compound & space group & theory & result \\
\hline
tetragonal Ga2 Sc1 Zn1 & P4/mmm, #123 & r2SCAN meta-GGA & plasma frequency 5.94 eV; rms Fermi velocity 9.02 ×10⁵ m/s; resistivity times mean free path 13.3 ×10⁻¹⁶ Ω m²; lowest plasma frequency 5.84 eV; highest plasma frequency 6.13 eV; resistivity times mean free path along best axis 12.2 ×10⁻¹⁶ Ω m² \\
CoPt5Bi & P4/mmm & r2SCAN meta-GGA & plasma frequency 3.67 eV; rms Fermi velocity 3.81 ×10⁵ m/s; resistivity times mean free path 15.7 ×10⁻¹⁶ Ω m²; lowest plasma frequency 2.92 eV; highest plasma frequency 3.99 eV; resistivity times mean free path along best axis 13.2 ×10⁻¹⁶ Ω m² \\
rhombohedral Au4 Zn3 Zr1 & R3̄m, #166 & r2SCAN meta-GGA & plasma frequency 5.42 eV; rms Fermi velocity 6.92 ×10⁵ m/s; resistivity times mean free path 12.1 ×10⁻¹⁶ Ω m²; lowest plasma frequency 5.18 eV; highest plasma frequency 5.53 eV; resistivity times mean free path along best axis 11.7 ×10⁻¹⁶ Ω m² \\
cubic Al4 Sr3 Zn4 & I4̄3m, #217 & r2SCAN meta-GGA & plasma frequency 4.03 eV; rms Fermi velocity 6.25 ×10⁵ m/s; resistivity times mean free path 19.5 ×10⁻¹⁶ Ω m² \\
HfFeNi4 & F-43m & r2SCAN meta-GGA & plasma frequency 2.87 eV; rms Fermi velocity 3.11 ×10⁵ m/s; resistivity times mean free path 22.5 ×10⁻¹⁶ Ω m²; spin polarisation of current 70 % \\
orthorhombic Ba2 In1 Rh2 & Immm, #71 & r2SCAN meta-GGA & plasma frequency 3.50 eV; rms Fermi velocity 4.71 ×10⁵ m/s; resistivity times mean free path 20.1 ×10⁻¹⁶ Ω m²; lowest plasma frequency 2.32 eV; highest plasma frequency 4.13 eV; resistivity times mean free path along best axis 15.4 ×10⁻¹⁶ Ω m² \\
Y2Ni2Ga & Cmmm & r2SCAN meta-GGA & plasma frequency 4.48 eV; rms Fermi velocity 5.26 ×10⁵ m/s; resistivity times mean free path 13.4 ×10⁻¹⁶ Ω m²; lowest plasma frequency 3.08 eV; highest plasma frequency 5.25 eV; resistivity times mean free path along best axis 9.48 ×10⁻¹⁶ Ω m² \\
orthorhombic Ga6 La1 Mg2 & Immm, #71 & r2SCAN meta-GGA & plasma frequency 3.65 eV; rms Fermi velocity 5.74 ×10⁵ m/s; resistivity times mean free path 23.1 ×10⁻¹⁶ Ω m²; lowest plasma frequency 3.27 eV; highest plasma frequency 3.94 eV; resistivity times mean free path along best axis 21.2 ×10⁻¹⁶ Ω m² \\
monoclinic Ga5 Mg2 Ru3 & C2/c, #15 & r2SCAN meta-GGA & plasma frequency 1.81 eV; rms Fermi velocity 2.27 ×10⁵ m/s; resistivity times mean free path 39.6 ×10⁻¹⁶ Ω m²; lowest plasma frequency 1.33 eV; highest plasma frequency 2.38 eV; resistivity times mean free path along best axis 26.8 ×10⁻¹⁶ Ω m² \\
PdSe2 & R-3m & r²SCAN+rVV10 & plasma frequency 2.34 eV; rms Fermi velocity 3.49 ×10⁵ m/s; resistivity times mean free path 35.0 ×10⁻¹⁶ Ω m²; lowest plasma frequency 2.32 eV; highest plasma frequency 2.35 eV; resistivity times mean free path along best axis 34.2 ×10⁻¹⁶ Ω m² \\
rhombohedral Ir8 Mg1 Sr3 & R3m, #160 & r2SCAN meta-GGA & plasma frequency 2.85 eV; rms Fermi velocity 2.83 ×10⁵ m/s; resistivity times mean free path 19.4 ×10⁻¹⁶ Ω m²; lowest plasma frequency 2.53 eV; highest plasma frequency 3.00 eV; resistivity times mean free path along best axis 18.1 ×10⁻¹⁶ Ω m² \\
tetragonal Al2 Y1 Zn9 & I4₁/amd, #141 & r2SCAN meta-GGA & plasma frequency 3.71 eV; rms Fermi velocity 6.06 ×10⁵ m/s; resistivity times mean free path 23.2 ×10⁻¹⁶ Ω m²; lowest plasma frequency 3.23 eV; highest plasma frequency 4.52 eV; resistivity times mean free path along best axis 16.5 ×10⁻¹⁶ Ω m² \\
tetragonal Nb1 Pt14 W1 & P4/mmm, #123 & r2SCAN meta-GGA & plasma frequency 4.45 eV; rms Fermi velocity 3.84 ×10⁵ m/s; resistivity times mean free path 10.9 ×10⁻¹⁶ Ω m²; lowest plasma frequency 3.06 eV; highest plasma frequency 5.00 eV; resistivity times mean free path along best axis 9.13 ×10⁻¹⁶ Ω m² \\
orthorhombic Cu3 In1 La4 & Pmm2, #25 & r2SCAN meta-GGA & plasma frequency 2.82 eV; rms Fermi velocity 3.18 ×10⁵ m/s; resistivity times mean free path 21.0 ×10⁻¹⁶ Ω m²; lowest plasma frequency 2.18 eV; highest plasma frequency 3.26 eV; resistivity times mean free path along best axis 16.1 ×10⁻¹⁶ Ω m² \\
Hf2Cu2Al3 & Cmcm & r2SCAN meta-GGA & plasma frequency 3.24 eV; rms Fermi velocity 3.85 ×10⁵ m/s; resistivity times mean free path 20.0 ×10⁻¹⁶ Ω m²; lowest plasma frequency 2.66 eV; highest plasma frequency 4.01 eV; resistivity times mean free path along best axis 14.0 ×10⁻¹⁶ Ω m² \\
orthorhombic La1 Pd3 Rh2 & Cmmm, #65 & r2SCAN meta-GGA & plasma frequency 4.80 eV; rms Fermi velocity 4.40 ×10⁵ m/s; resistivity times mean free path 10.0 ×10⁻¹⁶ Ω m²; lowest plasma frequency 3.95 eV; highest plasma frequency 5.20 eV; resistivity times mean free path along best axis 8.03 ×10⁻¹⁶ Ω m² \\
Ni2Sb & P4/nmm & r2SCAN meta-GGA & plasma frequency 5.05 eV; rms Fermi velocity 4.67 ×10⁵ m/s; resistivity times mean free path 9.64 ×10⁻¹⁶ Ω m²; lowest plasma frequency 4.73 eV; highest plasma frequency 5.20 eV; resistivity times mean free path along best axis 9.04 ×10⁻¹⁶ Ω m² \\
hexagonal Ba1 Pd6 Si4 & P6̄m2, #187 & r2SCAN meta-GGA & plasma frequency 3.80 eV; rms Fermi velocity 5.26 ×10⁵ m/s; resistivity times mean free path 18.7 ×10⁻¹⁶ Ω m²; lowest plasma frequency 2.89 eV; highest plasma frequency 5.16 eV; resistivity times mean free path along best axis 10.7 ×10⁻¹⁶ Ω m² \\
tetragonal Ir1 Rh1 V2 & P4/mmm, #123 & r2SCAN meta-GGA & plasma frequency 5.52 eV; rms Fermi velocity 4.43 ×10⁵ m/s; resistivity times mean free path 7.71 ×10⁻¹⁶ Ω m²; lowest plasma frequency 5.15 eV; highest plasma frequency 6.19 eV; resistivity times mean free path along best axis 6.48 ×10⁻¹⁶ Ω m² \\
TiFeRhIn & F-43m & r2SCAN meta-GGA & plasma frequency 1.71 eV; rms Fermi velocity 1.71 ×10⁵ m/s; resistivity times mean free path 32.5 ×10⁻¹⁶ Ω m² \\
tetragonal Ga1 Sb3 Ta2 & P4̄m2, #115 & r2SCAN meta-GGA & plasma frequency 2.01 eV; rms Fermi velocity 3.20 ×10⁵ m/s; resistivity times mean free path 44.2 ×10⁻¹⁶ Ω m²; lowest plasma frequency 1.75 eV; highest plasma frequency 2.13 eV; resistivity times mean free path along best axis 37.8 ×10⁻¹⁶ Ω m² \\
tetragonal Ag1 Au1 Ca1 Sc1 & P4mm, #99 & r2SCAN meta-GGA & plasma frequency 4.86 eV; rms Fermi velocity 5.26 ×10⁵ m/s; resistivity times mean free path 11.8 ×10⁻¹⁶ Ω m²; lowest plasma frequency 4.25 eV; highest plasma frequency 5.14 eV; resistivity times mean free path along best axis 11.1 ×10⁻¹⁶ Ω m² \\
orthorhombic La4 Ni3 Si1 & Pmm2, #25 & r2SCAN meta-GGA & plasma frequency 2.48 eV; rms Fermi velocity 2.65 ×10⁵ m/s; resistivity times mean free path 23.4 ×10⁻¹⁶ Ω m²; lowest plasma frequency 2.13 eV; highest plasma frequency 3.03 eV; resistivity times mean free path along best axis 16.4 ×10⁻¹⁶ Ω m² \\
Zr6PtZn5 & Immm & r2SCAN meta-GGA & plasma frequency 2.38 eV; rms Fermi velocity 2.46 ×10⁵ m/s; resistivity times mean free path 23.1 ×10⁻¹⁶ Ω m²; lowest plasma frequency 1.94 eV; highest plasma frequency 2.73 eV; resistivity times mean free path along best axis 18.3 ×10⁻¹⁶ Ω m² \\